[HSE06] Hf6Sn2Ge, (10-10) film, about 13 Å thick (on the ordered crystal's own axes), with Pb for the outermost Sn: theoretical E_g = 0.00 eV
[r2SCAN] barium strontium tin germanide BaSrSnGe (C2, #5): theoretical E_g = 0.00 eV
[HSE06] strontium tin selenide SrSn₂Se₃ (P3̄m1, #164), (101̄0)-oriented surface, 7.4 Å slab: theoretical E_g = 0.90 eV
[HSE06] Zn₂Cd₃SeTe₄ (P1, #1): theoretical E_g = 1.74 eV